Simulation summary

## aqueous cleavage of the Si-O bond of Si(OH)3-OCH3 (a cluster model of deposited SiO2) by water, 3 further explicit waters, in pure water, associative path
PBE0-D3(BJ)/SMD//B3LYP-D4 results
remark: this method missed its lab check
Gibbs energy change ΔG for forming the prereaction complex from the separated reactants at 25 °C: 3.6 kJ mol⁻¹
ΔG of TS1 for Si-O bond formation at 25 °C with respect to the separate reactants: 59.1 kJ mol⁻¹
G_rel of the 1st intermediate (adduct, T = 25 °C, referenced to separated reactants): 57.4 kJ mol⁻¹
G(TS2, 3 H transfers) − G(separated reactants) at 25 °C: 84.0 kJ mol⁻¹
ΔG(IM2) relative to isolated reactants (adduct, T = 25 °C): 54.8 kJ mol⁻¹
Gibbs free energy of TS3 (Si-O bond cleavage) relative to the separated reactants at 25 °C: 59.2 kJ mol⁻¹

## the aqueous cleavage of the In-Sb bond of InCl2(H2O)-SbH2 (a cluster model of InSb) by H3PO4, 3 further explicit waters, etchant at 1 mol/L, a path on which the metal first binds the new group
LC-ωPBE-D3(BJ)/SMD//B3LYP-D4 results
remark: this method missed its lab check; includes the metal's uptake of water; the metal may hold too few waters
Gibbs energy change ΔG for forming the prereaction complex from the separated reactants at 25 °C: 14.1 kJ mol⁻¹
ΔG of TS1 for In-O bond formation at 25 °C with respect to the separate reactants: 16.4 kJ mol⁻¹
free-energy difference at 25 °C (first intermediate, with the bond intact and a non-water entering group attached to the metal, minus separated reactants): -12.6 kJ mol⁻¹
G(TS2, 2 H transfers) − G(separated reactants) at 25 °C: 71.9 kJ mol⁻¹
relative Gibbs energy ΔG of INT2 (bond uncleaved, incoming non-water group bound to the metal, 25 °C, separated reactants as zero): 17.6 kJ mol⁻¹
Gibbs free energy of TS3 (In-Sb bond cleavage) relative to the separated reactants at 25 °C: 31.8 kJ mol⁻¹

## aqueous reaction SiF₃-N(SiH₃)₂ + H₂F₃⁻ (Si–N scission, SiN_x cluster model), 3 further explicit waters, etchant at 1 mol/L, associative path
r2SCAN-D4/SMD//B3LYP-D4 results
remark: this method missed its lab check
Gibbs energy change ΔG for forming the prereaction complex from the separated reactants at 25 °C: 26.0 kJ mol⁻¹
ΔG of TS1 for Si-F bond formation at 25 °C with respect to the separate reactants: 27.8 kJ mol⁻¹
G_rel of the 1st intermediate (adduct, T = 25 °C, referenced to separated reactants): -21.8 kJ mol⁻¹
free energy of the second transition state (Si–F bond formation and hydrogen transfer) with respect to the isolated reactants at 25 °C: 1.1 kJ mol⁻¹
ΔG(IM2) relative to isolated reactants (adduct, T = 25 °C): -19.0 kJ mol⁻¹
Gibbs energy ΔG of transition state 3 (involving 3 hydrogen transfers) at 25 °C referenced to the reactants at infinite separation: -8.9 kJ mol⁻¹

## wet-etch reaction in which aqueous HF₂⁻ breaks the Si-Si bond of silicon modeled as a Si(OH)₂F-SiH₃ cluster, 3 further explicit waters, etchant at 1 mol/L, associative path
PBE0-D3(BJ)/SMD//B3LYP-D4 results
remark: this method missed its lab check
Gibbs energy change ΔG for forming the prereaction complex from the separated reactants at 25 °C: 6.5 kJ mol⁻¹
ΔG of TS1 for Si-F bond formation at 25 °C with respect to the separate reactants: 26.6 kJ mol⁻¹
G_rel of the 1st intermediate (adduct, T = 25 °C, referenced to separated reactants): 11.8 kJ mol⁻¹
Gibbs free energy of TS2 (Si–Si bond cleavage) relative to the separated reactants at 25 °C: 66.7 kJ mol⁻¹
G(INT2) − G(separated reactants) at 25 °C (bond broken, new group on the center): 37.2 kJ mol⁻¹
product-complex free energy at 25 °C, referenced to the free reactants: -99.5 kJ mol⁻¹

## HF-induced splitting of Si(OH)₃-NHBH₂ (SiBN model cluster) at its Si–N bond with H₃O⁺ as co-reactant under aqueous conditions, 3 further explicit waters, etchant at 1 mol/L, its parts already together, associative path
ωB97M-V/SMD//B3LYP-D4 results
remark: this method missed its lab check
Gibbs energy change ΔG for forming the prereaction complex from the separated reactants at 25 °C: 27.5 kJ mol⁻¹
ΔG(separated reactants → TS1) for Si-F formation with 3 H transfers at 25 °C: 61.6 kJ mol⁻¹
G_rel of the 1st intermediate (adduct, T = 25 °C, referenced to separated reactants): 15.5 kJ mol⁻¹
G(TS2, 2 H transfers) − G(separated reactants) at 25 °C: 60.3 kJ mol⁻¹
ΔG(IM2) relative to isolated reactants (adduct, T = 25 °C): 51.0 kJ mol⁻¹
G_rel of the 3rd intermediate (adduct, T = 25 °C, zero at isolated reactants): 15.4 kJ mol⁻¹

## NH₃-assisted hydrolysis of the Si–Si bond in the silicon cluster model Si(SiH₃)₂(OH)-SiH₃ in aqueous solution, 3 further explicit waters, etchant at 1 mol/L, associative path
ωB97M-V/C-PCM//B3LYP-D4 results
remark: this method missed its lab check
Gibbs energy change ΔG for forming the prereaction complex from the separated reactants at 25 °C: 22.0 kJ mol⁻¹
ΔG at 25 °C from the separated reactants to the first transition state (Si–O bond formation with hydrogen transfer): 67.4 kJ mol⁻¹
G_rel of the 1st intermediate (adduct, T = 25 °C, referenced to separated reactants): 53.1 kJ mol⁻¹
G(INT2) − G(separated reactants) at 25 °C (bond broken, new group on the center): 41.3 kJ mol⁻¹
free energy of the H-transfer transition state TS3 relative to the isolated reactants at 25 °C: 44.0 kJ mol⁻¹
product-complex free energy at 25 °C, referenced to the free reactants: -61.0 kJ mol⁻¹

## aqueous-phase hydrolysis of the Ga-O linkage by water in the GaF₂(H₂O)-OGa(OH)₂(H₂O) cluster representing Ga₂O₃, 3 further explicit waters, in pure water, hydrolysis
ωB97M-V/C-PCM//B3LYP-D4 results
remark: this method missed its lab check; includes the metal's uptake of water; the metal may hold too few waters; forms with a further bridge, which can be much lower, were left out
Gibbs energy change ΔG for forming the prereaction complex from the separated reactants at 25 °C: -38.8 kJ mol⁻¹
G(TS) − ΣG(isolated reactants) for Ga–O bond cleavage at 25 °C: 2.6 kJ mol⁻¹
product-complex free energy at 25 °C, referenced to the free reactants: -15.0 kJ mol⁻¹

## the aqueous oxidation of the Si-Si bond of SiH2(OH)-SiH2PH2 (a cluster model of phosphorus-doped silicon) by H2O2, 3 further explicit waters, etchant at 1 mol/L, multistep oxidation
LC-ωPBE-D3(BJ)/SMD//B3LYP-D4 results
remark: this method missed its lab check
Gibbs energy change ΔG for forming the prereaction complex from the separated reactants at 25 °C: 26.7 kJ mol⁻¹
G_rel of the 1st intermediate (adduct, T = 25 °C, referenced to separated reactants): 83.1 kJ mol⁻¹
G(TS2, 2 H transfers) − G(separated reactants) at 25 °C: 89.1 kJ mol⁻¹
ΔG(IM2) relative to isolated reactants (adduct, T = 25 °C): 44.9 kJ mol⁻¹
Gibbs energy of the third transition state relative to the separated reactants (Si-O forms, Si-Si breaks, O-O breaks and 3 H transfers, 25 °C): 111.6 kJ/mol
product-complex free energy at 25 °C, referenced to the free reactants: -509.4 kJ mol⁻¹

## aqueous cleavage of the Si-Cl bond of Si(OSiH3)2(OH)-Cl (a cluster model of SiO2 with leftover Cl) by acid hydrolysis with H3O⁺, 3 further explicit waters, etchant at 1 mol/L, associative path
LC-ωPBE-D3(BJ)/SMD//B3LYP-D4 results
remark: this method missed its lab check; probably too high, as the hydronium must stay beside the bond
Gibbs energy change ΔG for forming the prereaction complex from the separated reactants at 25 °C: 36.7 kJ mol⁻¹
ΔG of TS1 for Si-O bond formation at 25 °C with respect to the separate reactants: 69.5 kJ mol⁻¹
free energy of the adduct intermediate relative to the isolated reactants at 25 °C: 61.6 kJ mol⁻¹
Gibbs energy of the Si–Cl cleavage/H-transfer transition state TS2 at 25 °C relative to the reactants at infinite separation: 74.5 kJ mol⁻¹
product-complex free energy at 25 °C, referenced to the free reactants: 36.5 kJ mol⁻¹

## the aqueous cleavage of the Ga-N bond of Ga(OH)2(H2O)-NHGa(OH)2(H2O) (a cluster model of GaN) by water (helped by NH3), 3 further explicit waters, etchant at 1 mol/L, hydrolysis
LC-ωPBE-D3(BJ)/SMD//B3LYP-D4 results
remark: this method missed its lab check; includes the metal's uptake of water; the metal may hold too few waters; forms with a further bridge, which can be much lower, were left out
Gibbs energy change ΔG for forming the prereaction complex from the separated reactants at 25 °C: -27.3 kJ mol⁻¹
G(TS) − ΣG(isolated reactants) for Ga–N bond cleavage at 25 °C: 42.9 kJ mol⁻¹
product-complex free energy at 25 °C, referenced to the free reactants: -36.9 kJ mol⁻¹

## the aqueous cleavage of the Si-F bond of Si(OSiH3)2(OH)-F (a cluster model of fluorinated SiO2) by OH⁻, 3 further explicit waters, etchant at 1 mol/L, associative path
ωB97M-V/C-PCM//B3LYP-D4 results
remark: this method missed its lab check
Gibbs energy change ΔG for forming the prereaction complex from the separated reactants at 25 °C: -28.4 kJ mol⁻¹
ΔG(separated reactants → TS1) for Si-O formation with 2 H transfers at 25 °C: 23.4 kJ mol⁻¹
free energy of the adduct intermediate relative to the isolated reactants at 25 °C: -30.0 kJ mol⁻¹
Gibbs energy of the Si–F cleavage transition state (TS2) at 25 °C measured from the reactants at infinite separation: -17.4 kJ mol⁻¹
product-complex free energy at 25 °C, referenced to the free reactants: -39.0 kJ mol⁻¹

## aqueous-phase hydrolysis of the Si-N linkage by water in the Si(CH₃)(OH)₂-NHSiH₃ cluster representing SiCN, 3 further explicit waters, in pure water, associative path
LC-ωPBE-D3(BJ)/SMD//B3LYP-D4 results
remark: this method missed its lab check
Gibbs energy change ΔG for forming the prereaction complex from the separated reactants at 25 °C: 19.4 kJ mol⁻¹
free energy of the adduct intermediate relative to the isolated reactants at 25 °C: 97.1 kJ mol⁻¹
product-complex free energy at 25 °C, referenced to the free reactants: -14.8 kJ mol⁻¹